Simulation summary

r2SCAN on r2SCAN+rVV10 geometries run on pristine NiAl (110) facet, surface Al atom (bonded to 6 Ni and 4 Al, and to Cl of the adsorbate; level with the adsorbate-free surface's top heavy atom; one of 4 alike) beside reacted Cl2 (split into 2 × Cl (on Al and Ni)), coverage 1.08 × 10¹⁴ cm⁻² (remark: other products may be lower) finished: ground-state Bader charge of Al = 1.64 e, net Bader charge of the core-ionized aluminum atom, core-hole charge included = 0.12 e, difference between the highest and lowest initial-state Al 2p3/2 shifts of like atoms = 0.14 eV
r²SCAN run on corundum (Al2O3), Pt_i center, in the q = 0 charge state finished: Bader charge on a single Al atom at 3.4 Å from the defect centre = 2.51 e, Bader charge on a single O atom at 3.6 Å from the defect centre = -1.67 e, Bader charge on a single Al atom at 4.4 Å from the defect centre = 2.50 e, Bader charge on a single Al atom at 4.6 Å from the defect centre = 2.50 e
r2SCAN on r2SCAN+rVV10 geometries run on pristine RuAl (110) facet, surface Al atom (bonded to 6 Ru and 2 Al, and to O of the adsorbate; 0.1 Å above the adsorbate-free surface's top heavy atom) beside intact adsorbed Ti(OMe)4, coverage 1.00 × 10¹⁴ cm⁻² finished: ground-state Bader charge of Al = 1.98 e, net Bader charge of the core-ionized aluminum atom, core-hole charge included = 0.77 e
r2SCAN on r2SCAN+rVV10 geometries run on pristine AlN (10-10) facet, surface Al atom (bonded to 3 N, and to F of the adsorbate; 0.1 Å below the adsorbate-free surface's top heavy atom) beside intact adsorbed SF6, coverage 1.08 × 10¹⁴ cm⁻² (remark: at best metastable, as a reacted form is lower) finished: ground-state Bader charge of Al = 2.39 e, net Bader charge of the core-ionized aluminum atom, core-hole charge included = 2.66 e
r²SCAN run on Mo in Im-3m, cubic, vacancy-assisted Al migration, on the Mo sublattice, in a pair with one Mo vacancy finished: Q_B(Al, TS) from Bader charge analysis = 1.07 e, m_Al at the TS = 0.0 μ_B, relaxation volume ΔV_rel at the transition state = -7.3 Å^3, nearest aluminum-molybdenum distance at the transition state = 2.70 Å
r²SCAN run on an extra Al atom in amorphous Nb2O5, charge +3, mean over cells (remark: a learned potential made the glass) finished: Bader charge of Al at the start of migration = 2.59 e, total magnetization at the starting point of the migration path = 0 μ_B, nearest-neighbour distance of Al in the initial state of migration = 1.75 Å, network deformation energy of the glass in the initial configuration of the diffusion hop = 3.95 eV
r²SCAN run on W(110)–amorphous Al2O3–W(110) junction with O added at an areal density of 6.2 nm⁻², Al atom (bonded to 5 O at 1.80 to 1.93 Å; 3.0 Å into the amorphous Al2O3 from the electrode's outer plane) in a stack (remark: one small model of the interface; the stack has a lower, rebuilt form) finished: ground-state Bader charge of Al = 2.58 e, number of electrons gained by the core-ionized atom in bands within ~1 eV of E_F = 0.03
r2SCAN on r2SCAN+rVV10 geometries run on α-cristobalite SiO2(101) with 4.9 Q³ silanols/nm², Al atom (in C2H8AlHfO3; bonded to 2 O and 2 C) of the adsorbed product of the step Hf-O-H* + AlMe3 → Hf-O-AlMe2* + CH4 (earlier: HfCl4 binds at O-H and loses Cl as HCl, then H2O replaces the grafted group's Cl with OH, releasing HCl (three times)), coverage 0.61 × 10¹⁴ cm⁻² (remark: the product may have lower forms) finished: ground-state Bader charge of Al = 2.36 e, net Bader charge of the core-ionized aluminum atom, core-hole charge included = 2.56 e, change in adsorbate Bader electron population from the ground state to the core-hole state (overestimates electron transfer) = 0.12
r2SCAN on r2SCAN+rVV10 geometries run on bare (010) surface of NiSi (space group Pnma, b < a and b < c), Al atom (in CH3AlCl; bonded to C and Cl, and to Ni and Si of the surface) of reacted AlMe2Cl (split into CH3AlCl (on Ni and Si) and CH3 (on Si)), coverage 0.89 × 10¹⁴ cm⁻² (remark: the thin slab distorts; the surface is metastable, as it has a lower form; other products may be lower) finished: ground-state Bader charge of Al = 2.11 e, net Bader charge of the core-ionized aluminum atom, core-hole charge included = 1.24 e, change in adsorbate Bader electron population from the ground state to the core-hole state (overestimates electron transfer) = 1.61
r2SCAN on r2SCAN+rVV10 geometries run on bare CoSi2(111), ending in a Si-Co-Si trilayer, Al atom (bonded to 3 C, and to Si and Co of the surface) of intact adsorbed AlEt3, coverage 0.91 per nm² (remark: at best metastable, as a reacted form is lower) finished: ground-state Bader charge of Al = 2.17 e, net Bader charge of the core-ionized aluminum atom, core-hole charge included = 1.63 e, change in adsorbate Bader electron population from the ground state to the core-hole state (overestimates electron transfer) = 1.11
r2SCAN on r2SCAN+rVV10 geometries run on bare cubic TaN(100), distorted, Al atom (bonded to 3 C, and to N of the surface) of intact adsorbed AlMe3, coverage 0.65 per nm² (remark: the thin slab distorts; the surface is metastable, as it has a lower form) finished: ground-state Bader charge of Al = 2.32 e, net Bader charge of the core-ionized aluminum atom, core-hole charge included = 2.38 e, change in adsorbate Bader electron population from the ground state to the core-hole state (overestimates electron transfer) = 0.50